| Compound | Symmetry | System | Theory | Remark | Result |
|---|---|---|---|---|---|
| HfO2 | Pca21 | interstitial Cr | r2SCAN with HSE06 band edges | a lower state may be missing; a charge may not be stable; such peaks were too low in GaN | photoluminescence peak energy for radiative recombination of a valence-band hole with the defect in charge state +2 2.55 eV |
| zinc-blende aluminum monophosphide | - | cobalt interstitial defect | r2SCAN with HSE06 band edges | a lower state may be missing; such peaks were too low in GaN | photoluminescence peak energy for radiative recombination of a valence-band hole with the defect in charge state 0 1.43 eV |
| rhombohedral yttrium oxide fluoride | - | boron interstitial defect | r2SCAN with HSE06 band edges | a lower state may be missing; such peaks were too low in GaN | photoluminescence peak energy for radiative recombination of a valence-band hole with the defect in charge state +1 2.05 eV |
| ScAl7N8 | Cm | Zr on Al's site, an ordered alloy, on the 2a site with 4 N neighbours at a mean 1.91 Å | r2SCAN with HSE06 band edges | such peaks were too low in GaN; this method missed its lab check on levels | photoluminescence peak energy for radiative recombination of a valence-band hole with the defect in charge state 0 3.48 eV |
| 2H-MoSe2 | P63/mmc | interstitial As | r2SCAN+rVV10 with HSE06 band edges | a lower state may be missing; such peaks were too low in GaN | peak emission energy Eem for electron capture at charge +2 (if radiative) 0.96 eV |
| 2H-MoS2 | P63/mmc | Si on Mo's site | r2SCAN+rVV10 with HSE06 band edges | such peaks were too low in GaN | photoluminescence peak energy for radiative recombination of a valence-band hole with the defect in charge state -2 0.79 eV |
| rhombohedral germanium(II) telluride | - | titanium interstitial defect | r2SCAN+rVV10 with HSE06 band edges | a lower state may be missing; such peaks were too low in GaN; this method missed its lab check on levels | photoluminescence peak energy for radiative recombination of a valence-band hole with the defect in charge state +1 0.38 eV |
| alpha-Al2O3 | R-3c | Se on O's site | r2SCAN with HSE06 band edges | such peaks were too low in GaN | peak emission energy Eem for electron capture at charge +1 (if radiative) 4.42 eV |
| zinc-blende boron nitride | - | tantalum-for-boron substitution | r2SCAN with HSE06 band edges | such peaks were too low in GaN | peak emission energy Eem for electron capture at charge +2 (if radiative) 2.62 eV |
| wurtzite BeO | P63mc | interstitial Ni | r2SCAN with HSE06 band edges | a lower state may be missing; such peaks were too low in GaN | photoluminescence peak energy for radiative recombination of a valence-band hole with the defect in charge state 0 3.26 eV |
| corundum-type gallium sesquioxide | - | sulfur-for-oxygen substitution | r2SCAN with HSE06 band edges | such peaks were too low in GaN | peak emission energy Eem for electron capture at charge +1 (if radiative) 2.23 eV |
| CuAu-ordered GaAlAs2 | P-4m2 | hafnium-for-gallium substitution, chemically ordered alloy | r2SCAN with HSE06 band edges | such peaks were too low in GaN; this method missed its lab check on levels | photoluminescence peak energy for radiative recombination of a valence-band hole with the defect in charge state 0 1.35 eV |
| cubic scandium sesquioxide | - | copper-for-scandium substitution, substitutional site 8a, coordination number 6 with O ligands, mean bond length at the site 2.12 Å | r2SCAN with HSE06 band edges | such peaks were too low in GaN; this method missed its lab check on levels | peak emission energy Eem for electron capture at charge 0 (if radiative) 2.46 eV |
| rhombohedral lithium metaniobate | R3c | copper interstitial defect | r2SCAN with HSE06 band edges | a lower state may be missing; the guest may have taken a host atom's site; such peaks were too low in GaN | photoluminescence peak energy for radiative recombination of a valence-band hole with the defect in charge state +1 1.85 eV |
| MgO | Fm-3m | P on O's site | r2SCAN with HSE06 band edges | such peaks were too low in GaN; this method missed its lab check on levels | photoluminescence peak energy for radiative recombination of a valence-band hole with the defect in charge state -1 2.36 eV |
| red copper oxide | Pn-3m | chromium interstitial defect | r2SCAN with HSE06 band edges | a lower state may be missing; the guest may have taken a host atom's site; such peaks were too low in GaN | photoluminescence peak energy for radiative recombination of a valence-band hole with the defect in charge state 0 1.08 eV |
| 2H-WS2 | P63/mmc | Sn on W's site | r2SCAN+rVV10 with HSE06 band edges | such peaks were too low in GaN | photoluminescence peak energy for radiative recombination of a valence-band hole with the defect in charge state -2 1.03 eV |
| zinc-blende gallium monoarsenide | - | fluorine-for-arsenic substitution | r2SCAN with HSE06 band edges | such peaks were too low in GaN | peak emission energy Eem for electron capture at charge +2 (if radiative) 0.39 eV |
| dysprosium sesquioxide | Ia-3 | arsenic interstitial defect | r2SCAN with HSE06 band edges | a lower state may be missing; such peaks were too low in GaN | photoluminescence peak energy for radiative recombination of a valence-band hole with the defect in charge state -1 1.66 eV |
| zinc-blende gallium(III) antimonide | F-43m | silicon interstitial defect | r2SCAN+rVV10 with HSE06 band edges | an unsure finite-size correction; a lower state may be missing; a charge may not be stable; such peaks were too low in GaN | photoluminescence peak energy for radiative recombination of a valence-band hole with the defect in charge state +1 0.29 eV |
| In3AlAs4 | P-43m | boron-for-arsenic substitution, chemically ordered alloy | r2SCAN+rVV10 with HSE06 band edges | such peaks were too low in GaN | peak emission energy Eem for electron capture at charge -1 (if radiative) 0.37 eV |
| cubic zinc telluride | - | molybdenum interstitial defect | r2SCAN+rVV10 with HSE06 band edges | a lower state may be missing; such peaks were too low in GaN | photoluminescence peak energy for radiative recombination of a valence-band hole with the defect in charge state 0 1.11 eV |
| HfZrO4 | P21 | N on O's site, an ordered alloy, on the 2a site with 2 Zr + 1 Hf + 1 O neighbours at a mean 2.21 Å | r2SCAN with HSE06 band edges | such peaks were too low in GaN; this method missed its lab check on levels | peak emission energy Eem for electron capture at charge 0 (if radiative) 2.46 eV |
| YAG (yttrium aluminium garnet) | Ia-3d | zinc-for-yttrium substitution | r2SCAN with HSE06 band edges + a polaron self-interaction correction | such peaks were too low in GaN; this method missed its lab check on levels | peak emission energy Eem for electron capture at charge 0 (if radiative) 3.27 eV |